Computed values

formula, system, functional, remark, result
a free-standing (011) film of 16 cation layers cut from monoclinic (P21/c) Hf0.5Zr0.5O2, "Hf and Zr in alternate planes, bare", r2SCAN+rVV10, this method missed its lab check, "Δd_13,14/d_bulk (cation layers counted from the higher-vacuum-level face) -2.8 %; Δd_14,15/d_bulk (cation layers counted from the higher-vacuum-level face) 5.5 %; Δd_15,16/d_bulk (cation layers counted from the higher-vacuum-level face) -16.5 %"
"freestanding (011)-oriented ZrO2 thin film 16 cation layers thick, cut from the ferroelectric orthorhombic Pca2_1 phase", "polar axis c, bare, faces named by its polarization as cut", r2SCAN+rVV10, "this method missed its lab check; the film left that phase as it relaxed, and what it became depends on the search", bulk-referenced out-of-plane strain between cation planes 13 and 14 (labeled from the face with positive bound polarization charge) -26.9 %; bulk-referenced out-of-plane strain between cation planes 14 and 15 (labeled from the face with positive bound polarization charge) 39.0 %; bulk-referenced out-of-plane strain between cation planes 15 and 16 (labeled from the face with positive bound polarization charge) -36.5 %